Computed values

We ran HSE06-D3(BJ)//r2SCAN+rVV10 on the reaction BuNH2 → C4H10N* + H* (by N-H scission, opening one of the surface's Si-O bonds; BuNH2 = butylamine) on a-SiO2 slab with 4.1 surface OH per nm² (1.45 nm² cell) (remark: not checked against measurements; one patch of a glass that a learned potential made; the slab has a lower form) and found that its energy of the adsorbed products relative to the separated reactants is -0.64 eV. We ran optB88-vdW//rev-vdW-DF2 on the reaction TiCl4(gas) + 8 SiHCl3(gas) ⟶ TiSi2(solid) + 4 SiCl4(gas) + 2 SiCl2(gas) + 8 HCl(gas) (remark: this method missed its lab check, putting depositions too far uphill) and found that its ΔE_elec of reaction is 9.81 eV, its Gibbs free energy change at 200 °C for gaseous reactants and products each at 1 bar is 6.65 eV, its Gibbs free energy change at 300 °C for gaseous reactants and products each at 1 bar is 6.04 eV and its Gibbs free energy change at 400 °C for gaseous reactants and products each at 1 bar is 5.44 eV. When the Si-N pair (Si_Ga–N_i) in gallium nitride (charge 0, Cs symmetry, local vibrational mode: the 8th highest of 11, in a phonon gap) is calculated with r2SCAN, the kinetic energy distribution (KED) fraction for the Si atom in the defect is 0.04. When the etch step (*Si)SiF3 + H2O(g) → *SiH + SiF3(OH)(g) (H2O breaking the last Si-Si back bond; once the site has reacted with 2 HF) on H-terminated Si(110) (one H per surface Si atom) (1.25 nm² cell) is calculated with r2SCAN+rVV10 (remark: not checked against measurements), the initial-state adsorption energy Ead (negative for binding) is -0.16 eV. We ran transition-state theory on HSE06-D3(BJ)//r2SCAN+rVV10 on the reaction O-H* + HfCp(OMe)3 → O-Hf(OMe)3* + CpH (HfCp(OMe)3 = (cyclopentadienyl)trimethoxohafnium) on β-Si3N4(0001) with 6.0 OH and 6.0 NH per nm² (1.50 nm² cell, gas at 10 Pa) (remark: r2SCAN+rVV10 missed its lab check on sticking probabilities; a higher saddle may lie on the way; the slab has a lower form; with estimated vibrations) and found that its log10 of the forward rate constant from the adsorbed state (s⁻¹) at 250 °C is 2.7. When an In atom (bonded to 6 O at 2.15 to 2.25 Å) in non-crystalline In–Ga–Zn oxide with [In]:[Ga]:[Zn] = 10:1:1 (defect-free, quenched sample 1) is calculated with HSE06 on r2SCAN geometries (remark: such values missed their lab check, which had only other elements; a learned potential made the glass), the quadrupole coupling constant C_Q of ¹¹⁵In is 150 MHz. We ran transition-state theory on HSE06-D3(BJ)//r2SCAN+rVV10 on the reaction O-[C3H9Si]* + MoO2Cl2 → O-MoO2Cl* + [C3H9Si]Cl at a full inhibitor layer of (dimethylamino)trimethylsilane (bound by SiMe3(NMe2) + H* → SiC3H9* + C2H7N; 3.0 per nm²) on hydroxylated monoclinic ZrO2(-111), with 4.5 bridging OH per nm² (1.33 nm² cell, gas at 10 Pa) (remark: not checked against measurements; from a constrained structure, not a true saddle; the top may be a constrained point on the way into the layer; with estimated vibrations) and found that its kB T² d ln k/dT for the reaction from the adsorbed state at 400 °C is 0.83 eV, its log10 of the forward rate constant from the adsorbed state (s⁻¹) at 400 °C is 4.8, its log10(k_−1/s⁻¹) for the reverse step at 400 °C is -0.3 and its decadic logarithm of the reaction probability per incident molecule at 400 °C is -9.7. When heavily niobium-doped In2O3 (Ia-3) with 6.25% indium-site substitution (1.9×10²¹ cm⁻³) (periodic array of neutral dopants, site beside 6 O, at the undoped r2SCAN lattice, site symmetry 2, no spin-orbit coupling) is calculated with HSE06 on r2SCAN geometries (remark: not checked against measurements; another form is close in energy, and other methods may prefer it), the mean energy of the third-lowest majority-spin Nb d level in the conduction band (above the valence band edge) is 5.93 eV, the bottom of the third-lowest majority-spin Nb d level in the conduction band (above the valence band edge) is 5.88 eV, the top of the third-lowest majority-spin Nb d level in the conduction band (above the valence band edge) is 5.96 eV, the filling of the third-lowest majority-spin Nb d level in the conduction band is 0.0 % and the share on Nb of the third-lowest majority-spin Nb d level in the conduction band is 51 %. We ran PBEsol on Ti(0001)-supported Ni3 cluster (lowest form found, unreacted with the surface) (remark: the same calculation in r2SCAN+rVV10 missed its lab check; the program warned about an electronic state; the slab's magnetism may be an artefact) and found that its Eb = [n E_adatom/slab − E_cluster/slab − (n − 1) E_slab]/n is 0.12 eV, its detachment energy of one atom to an isolated adatom is 0.24 eV, its formation energy per atom relative to the bulk metal is -0.26 eV and its cohesive energy per atom of the adsorbed cluster, including its bonding to the surface, vs. free atoms (positive = bound) is 5.72 eV. We ran binary-encounter-Bethe (BEB) theory on Hartree-Fock orbitals with an ωB97M-V threshold on gaseous GaMe(OMe)2 (name: dimethoxo(methyl)gallium) (remark: not checked against measurements) and found that its total electron-impact ionization cross section Q_ion(10 eV) is 0.0198 Å², its total electron-impact ionization cross section Q_ion(12 eV) is 0.272 Å², its total electron-impact ionization cross section Q_ion(15 eV) is 1.29 Å², its total electron-impact ionization cross section Q_ion(20 eV) is 4.09 Å², its total electron-impact ionization cross section Q_ion(30 eV) is 8.59 Å² and its total electron-impact ionization cross section Q_ion(50 eV) is 12.8 Å². When copper interstitial in amorphous As2Se3 (mean over cells' lowest sites) is calculated with r2SCAN (remark: not checked against measurements; a learned potential made the glass; the guest binds to a flaw of the glass in some cells), the E(+/-) - E_VBM is 0.66 eV. When the gas-phase dissociation TiMeCl → TiMe + Cl is calculated with r2SCAN-D4//ωB97X-D3(BJ) (remark: not checked against measurements), the ΔE_diss(0 K) is 4.94 eV. We ran optB88-vdW//rev-vdW-DF2 on the Ta(NH3)Cl3*-to-Ta(HCl)(NH2)Cl2* step on an ε-TaN(10-11) slab terminated by N atoms (remark: this method puts whole depositions too far uphill) and found that its reaction energy relative to isolated adsorbed species, without coadsorbate interactions is 1.33 eV. When an interstitial Mo atom (Mo_i) in aluminum nitride is calculated with DD-RSH-CAM (remark: a lower state may be missing; this method missed its lab check on levels), the zero-phonon line (ZPL) for hole capture at q = +1 is 3.38 eV, the lattice reorganization energy λ (h⁺ capture, initial q = +1) is 1.02 eV, the mean phonon energy ħω for hole capture at q = +1 is 68 meV, the classical energy barrier for hole capture by multiphonon emission at charge +1 is 1.37 eV, the Eem (radiative h⁺ capture, initial charge +1) is 2.36 eV and the FWHM at 300 K of the luminescence from hole capture by a centre of charge +1 is 0.67 eV. When Zr on Ta's site in B-Ta2O5 (C2/c) is calculated with DD-RSH-CAM (remark: a charge may not be stable; this method missed its lab check on levels), the no-phonon line energy for electron trapping by the defect in charge state 0 is 3.96 eV, the dFC (electron capture, initial charge state 0) is 1.79 eV, the average vibrational quantum for electron capture by a centre of charge 0 is 53 meV, the lower limit on the Huang–Rhys factor for electron capture by a center of charge 0 is 34.0, the classical ΔEb for nonradiative electron capture at charge 0 is 0.66 eV and the peak photon energy emitted if electron capture by the 0 charge state is radiative is 2.17 eV. When an interstitial O atom (O_i) in rhombohedral germanium telluride (with the pure elements as reservoirs) is calculated with rev-vdW-DF2 with HSE06 band edges (remark: a lower state may be missing; not checked against measurements), the defect formation energy with EF halfway between the VBM and CBM is -1.21 eV and the most stable charge state with the Fermi level at midgap is -2 e. We ran HSE06 on the Al-F pair (Al_Zn–F_i) in IGZO (P2/m) (with its cations ordered, in its lowest form at each charge) (remark: not checked against measurements) and found that its relaxation volume ΔV_rel of the 0 charge state is 4.7 Å^3, its rate of change of formation energy with (001) in-plane biaxial tensile strain at charge 0 is -210 meV/% and its strain coefficient of the formation energy for uniaxial stress along [100], tension positive, charge state q = 0 is -61 meV/%. We ran DLPNO-CCSD(T)/CBS//B3LYP-D4 plus ωB97M-V/SMD solvation on the cleavage of the Si–Ge bond by aqueous OH⁻ in the SiHF2-GeH3 cluster model of SiGe (3 further explicit waters, etchant at 1 mol/L, associative path) (remark: this method missed its lab check; no saddle was found, so a constrained structure stands in for it) and found that its free energy of TS1 (Si–O formation with H transfer) relative to the isolated reactants at 25 °C is 45.6 kJ/mol. We ran LAK + Boltzmann transport with a constant mean free path on YAl2Ge2 (P-3m1) (r2SCAN structure) (remark: the same calculation in r2SCAN missed its lab check; so anisotropic that a polycrystal's value can lie far from the mean) and found that its ordinary Hall coefficient for B ∥ a and ωcτ ≪ 1 at 295 K (RH < 0 for electrons) is -6.15 ×10⁻¹⁰ m³/C, its ordinary weak-field Hall coefficient at 295 K with the field along the c axis (negative for electron-like carriers) is -1.41 ×10⁻¹⁰ m³/C and its direction-averaged ordinary low-field Hall coefficient RH at 295 K (negative for electrons) is -4.57 ×10⁻¹⁰ m³/C. When an O atom (bonded to 2 Ga and 1 Zn; 2.86 Å from the defect) at an O vacancy holding two H (charge 0; as two H on metals; the missing O was bonded to 3 Ga; nearest metals Ga at 1.6 Å, Ga at 2.2 Å, Ga at 3.1 Å, Zn at 3.2 Å and Ga at 3.3 Å) in amorphous gallium-zinc oxide (2:1 Ga:Zn) is calculated with r2SCAN (remark: such values missed their lab check; a learned potential made the glass), the C_Q(¹⁷O) is 5.79 MHz and the electric field gradient asymmetry parameter is 0.36. We ran r2SCAN+rVV10//rev-vdW-DF2 on the reaction WHCl4* + H* → WCl4* + H2* on W(110) (remark: the same calculation in rev-vdW-DF2 missed its lab check; only an estimate, as no saddle converged) and found that its activation barrier with respect to the separately adsorbed reactants is 1.36 eV. When the loss of one H atom from adsorbed NH3 to the Ru(0001) surface, leaving NH2* and H*, at a CH precoverage of 9.8 per nm² (1.02 nm² cell) is calculated with optB88-vdW//rev-vdW-DF2 (remark: the same calculation in rev-vdW-DF2 missed its lab check on clean surfaces' barriers; the barrier may be too high, as the path starts above the reactants' lowest state), the energy barrier for the surface reaction from the adsorbed initial state is 1.32 eV, the reverse activation barrier from the separately adsorbed products is 1.37 eV and the difference in gas-referenced transition-state energy between the covered and clean surfaces (covered − clean) is 0.18 eV. We ran PBEsol + non-self-consistent spin-orbit coupling on rescaled r2SCAN geometries on a suspended (111)-oriented film, 0.77 nm in thickness, of rhodium aluminide (Pm-3m) (9 atomic layers, both faces Al-terminated, 300 K, current along [1-21]) (remark: not checked against measurements) and found that its Sharvin conductance per width GSh/W at a Fermi-level offset of -0.2 eV is 6.02 G₀/nm, its Sharvin conductance per width GSh/W at a Fermi-level offset of -0.1 eV is 5.49 G₀/nm, its Sharvin conductance per width GSh/W at a Fermi-level offset of +0.1 eV is 5.77 G₀/nm and its Sharvin conductance per width GSh/W at a Fermi-level offset of +0.2 eV is 6.23 G₀/nm. We ran ωB97M-V/SMD//B3LYP-D4 with 12 explicit outer waters on the aqueous half-reaction [MoCl3(OH)(H2O)2] + e⁻ ⇌ [MoCl3(OH)(H2O)2]⁻ (remark: the method's mean absolute error on like measurements is 0.19 V) and found that its standard reduction potential vs. SHE is 0.33 V. We ran LAK on r2SCAN geometries on an O atom (bonded to 1 In and 3 Zn; 2.87 Å from the defect) at interstitial H (charge +1; as a hydroxyl; nearest metals Ga at 2.4 Å, Zn at 2.6 Å, Zn at 2.7 Å, Zn at 2.8 Å and Ga at 3.2 Å) in amorphous In-Ga-Zn oxide (In:Ga:Zn = 1:3:6) (remark: such values missed their lab check; a learned potential made the glass) and found that its C_Q(¹⁷O) is 1.79 MHz. We ran B3LYP-D4/C-PCM with no outer waters on the neutral complex [Al(C4H3O6)(H2O)3] in water (octahedral, singlet, ligand bound by 1 alcohol O and 2 carboxyl O, protonated at alcohol O; ligand, in any protonation state: L-tartrate) and found that its length of the O–H bond to the most positive H atom is 0.972 angstrom, its ZPE is 413.4 kJ/mol and its co-ordination number of the aluminum centre is 6. We ran transition-state theory on optB88-vdW//r2SCAN+rVV10 (no better than guessing on published processes) on the initial uptake of bis(tert-butylimido)bis(dimethylamido)molybdenum after the inhibitor butanal (100 Pa; a full layer wherever it stays) on bare W(110) versus amorphous Si3N4 with 4.3 NH2 and 4.3 NH per nm² (precursor at 10 Pa) (remark: r2SCAN+rVV10 missed its lab check on sticking probabilities; first steps on ideal surfaces, not a film's selectivity; one patch of a glass that a learned potential made; the slab has a lower form; this approach missed its lab check on selectivity; uptake on W(110) is rough) and found that its log10 of the uptake selectivity for W(110) over Si3N4 (ratio of rates) at 150 °C is -43.2, its log10 of the uptake selectivity for W(110) over Si3N4 (ratio of rates) at 250 °C is -35.2 and its log10 of the uptake selectivity for W(110) over Si3N4 (ratio of rates) at 350 °C is -30.3. When one NH3 molecule in Si44N62H26 model of a-SiN:H with 20% hydrogen content (at one cell's bottleneck, in a ring of 9 Si and 9 N atoms, centred 1.7 Å from the nearest atom of the undisturbed glass, closest contact N to H 1.66 Å, at the transition state) is calculated with r2SCAN+rVV10 (remark: the glass is a bond-switching model; for the intact gas, which may also react with the glass), the rigid-host harmonic ω_max of the guest is 3560 cm^-1, the 2nd highest guest harmonic frequency in the frozen-host approximation is 3530 cm^-1, the 3rd largest harmonic wavenumber of the guest species with the host immobilized is 3430 cm^-1, the 4th largest harmonic wavenumber of the guest species with the host immobilized is 1650 cm^-1, the 5th largest harmonic wavenumber of the guest species with the host immobilized is 1640 cm^-1 and the 6th largest harmonic wavenumber of the guest species with the host immobilized is 1190 cm^-1. We ran HSE06 on an O vacancy with added S near the interface of amorphous HfO2 on amorphous In3GaZn2O8 (0.5 Å into the amorphous In3GaZn2O8 from interface 1) (remark: one site in one model; a lower structure may be missing; includes a wider rearrangement of the stack; not checked against measurements) and found that its energy gain on capture of a free S atom (positive if bound), Fermi level at the a-In3GaZn2O8 valence band maximum is 5.44 eV and its binding energy with respect to atomic S (positive = exothermic binding) at EF = EV + Eg/2 of amorphous In3GaZn2O8 is 3.18 eV. We ran HSE06 + one-dimensional multiphonon theory on an Au-on-Hf substitution (Au_Hf) in m-hafnium oxide (net spin 0 μB at charge -1 and 1 μB at charge -2) (remark: other routes probably dominate; depends on where the coupling is taken; such values missed their lab check badly, and real capture can be far faster) and found that its σn (direct multiphonon, 300 K, q = -1) is 1.8e-20 cm², its σn (direct multiphonon, 150 K, q = -1) is 2e-21 cm², its σn (direct multiphonon, 450 K, q = -1) is 7.3e-20 cm², its direct multiphonon rate coefficient for electron capture at T = 300 K into the defect with initial charge q = -1 is 1.7e-13 cm³/s and its Eσ for electron capture near 300 K, initial charge state q = -1 is 0.09 eV. We ran harmonic transition-state theory on optB88-vdW//rev-vdW-DF2 on RuH2* dissociation to RuH* + H* over the Ru/Si-terminated CsCl-type RuSi(110) slab (remark: the same calculation in rev-vdW-DF2 missed its lab check on barriers) and found that its log10(k1/s⁻¹), forward step, T = 200 °C is 8.0, its log10(k1/s⁻¹), forward step, T = 300 °C is 8.9, its log10(k1/s⁻¹), forward step, T = 400 °C is 9.5 and its log10 kb (s⁻¹ per site, unit coverages) at 300 °C is 11.9. We ran scalar-relativistic r2SCAN on an isolated neutral C–Ga atom pair (lowest electronic state found, head-on collision, by centre-of-mass energy) (remark: not checked against measurements) and found that its distance of closest approach at 1000 eV is 0.3596 angstrom and its distance of closest approach at 3000 eV is 0.2198 angstrom.